First-principles data

A neutral Pt vacancy (site 3 of 3) in Ca2Pt4Ga3Al (space group P-4m2) (30-atom cell) was studied in PBEsol, where its DOS within ~0.4 eV of EF equals 0.425 states/eV per atom.

A neutral V_Pt center (site 3 of 5) in NbMoPt14 (space group #123) (32-atom simulation cell) was studied in HSE06, where its DOS within ~0.4 eV of EF equals 0.717 states/eV per atom.

Within r²SCAN, a neutral Ca_i center in Ca2Mg5Y (space group #139) (32-atom simulation cell) is found to have a DOS within ~0.4 eV of EF of 0.641 states/eV per atom.

Cd substituting for Au (site 1 of 3) in Y4Au3Al (space group Pmm2) (1 in 12) was studied in vdW-DF-C09, where its DOS within ~0.4 eV of EF equals 0.880 states/eV per atom.

Within vdW-DF, a neutral Sc_Co center in Sc5Co2Ag (space group #69) (32-atom simulation cell) is found to have a DOS within ~0.4 eV of EF of 1.129 states/eV per atom.

La2AgCu3As4 (space group #115) was studied in PBEsol, where its DOS within ~0.4 eV of EF equals 0.228 states/eV per atom.

Within PBEsol, ordered Ta1.5Nb0.5V3Si3 (space group #38) is found to have a DOS within ~0.4 eV of EF of 0.671 states/eV per atom.

A Hf_Y center in ordered YAs0.5Sb0.5 (space group #166) (substitution level 1/14) was studied in r²SCAN, where its DOS within ~0.4 eV of EF equals 0.153 states/eV per atom.

Within r²SCAN, a Cr_Co center in fluorite-type CoSi2 (space group #225) (substitution level 1/8) is found to have a DOS within ~0.4 eV of EF of 0.346 states/eV per atom.

A Pt_Au center (site 1 of 3) in Sr2Au4InSi3 (space group #115) (25% Pt doping) was studied in r²SCAN, where its DOS within ~0.4 eV of EF equals 0.395 states/eV per atom.

Within HISS, a neutral P_Pd center in ZrPd2P2 (space group #164) (30-atom simulation cell) is found to have a DOS within ~0.4 eV of EF of 0.386 states/eV per atom.

A neutral S_Mo center (next to 5 S and 1 Se) in TiMo3S7Se (space group #6) (24-atom simulation cell) was studied in r²SCAN, where its DOS within ~0.4 eV of EF equals 0.388 states/eV per atom.

Within HSE06, TaNb2MoSe8 (space group Pmm2) is found to have a DOS within ~0.4 eV of EF of 0.401 states/eV per atom.

A Pb_In center in Y6In2O (space group #225) (substitution level 1/8) was studied in rev-vdW-DF2, where its DOS within ~0.4 eV of EF equals 0.948 states/eV per atom.

BaSr2Al2SnO9 (space group #164) was studied in WC, where its DOS within ~0.4 eV of EF equals 0.647 states/eV per atom.

Within HSEsol+SOC, a neutral V_S center (site 5 of 5) in ordered NbWS2.5Se1.5 (space group #8) (24-atom simulation cell) (remark: doubtful: the average over energy may be far from the value at the Fermi level itself, and can even change the other way) is found to have a DOS within ~0.4 eV of EF of 0.152 states/eV per atom.

A neutral V_Pd center (site 1 of 5) in PtPd12Bi3 (space group #123) (32-atom simulation cell) was studied in MS-B86bl, where its DOS within ~0.4 eV of EF equals 0.781 states/eV per atom.

A neutral Ba vacancy in Ba2Au3Sn4As (space group P-4m2) (30-atom cell) was studied in LDA, where its DOS within ~0.4 eV of EF equals 0.452 states/eV per atom.

An Os_Fe center in MnFePt4Ga2 (space group #123) (substitution level 1/4) was studied in N12, where its DOS within ~0.4 eV of EF equals 0.675 states/eV per atom, its spin polarization near the Fermi level equals -38.28 %, its net spin magnetic moment per cell equals 26.33 Bohr magnetons and its highest spin moment of any atom equals 3.576 Bohr magnetons.

Within r2SCAN+SOC, a Cd_Nb center in anti-NiAs-type NbN (substitution level 1/18) is found to have a DOS within ~0.4 eV of EF of 0.262 states/eV per atom.

A neutral V_Ag center (9-fold site) in Sc3Ag4Ge2 (space group #157) (27-atom simulation cell) was studied in PBEsol, where its DOS within ~0.4 eV of EF equals 0.529 states/eV per atom.

Within r²SCAN, a neutral V_Cr center in LuCrO4 (space group #141) (36-atom simulation cell) is found to have a DOS within ~0.4 eV of EF of 0.265 states/eV per atom, a net spin magnetic moment per cell of 0.000 Bohr magnetons and a highest spin moment of any atom of 0.570 Bohr magnetons.

Within PBEsol, Ga substituting for Sn in CaIrSn (space group P31m) (1 in 9) is found to have a DOS within ~0.4 eV of EF of 0.493 states/eV per atom.

Within r²SCAN, a neutral V_Sc center (11-fold site) in Sc4RhNi2 (space group #166) (28-atom simulation cell) is found to have a DOS within ~0.4 eV of EF of 0.619 states/eV per atom.

A Mn_Co center in CuCoGaO4 (space group #74) (substitution level 1/4) was studied in PBEsol (remark: not the ground state), where its DOS within ~0.4 eV of EF equals 0.549 states/eV per atom, its spin polarization near the Fermi level equals 5.43 %, its net spin magnetic moment per cell equals 10.67 Bohr magnetons and its highest spin moment of any atom equals 3.027 Bohr magnetons.

La2Mn3RhP4 (space group #115) was studied in HISS, where its DOS within ~0.4 eV of EF equals 0.426 states/eV per atom.

Within r²SCAN, a H_O center in Zr3O (space group #182) (substitution level 1/6) is found to have a DOS within ~0.4 eV of EF of 0.669 states/eV per atom.

An As_Si center in V3C2Si (space group #194) (substitution level 1/8) was studied in HSEsol, where its DOS within ~0.4 eV of EF equals 0.508 states/eV per atom.

Within LDA, a Cd_V center in 1T-VSe2 (substitution level 1/9) is found to have a DOS within ~0.4 eV of EF of 0.731 states/eV per atom and a highest spin moment of any atom of 0.000 Bohr magnetons.

Within r2SCAN+D3(BJ), Ge4Si11C (space group Pm) is found to have a DOS within ~0.4 eV of EF of 0.055 states/eV per atom.

TiAu8 (space group I4/mmm) was studied in OFR2, where its DOS within ~0.4 eV of EF equals 0.679 states/eV per atom.

A Mo_Ta center in TiTaIr2 (space group #123) (substitution level 1/8) was studied in PBEsol, where its DOS within ~0.4 eV of EF equals 0.705 states/eV per atom.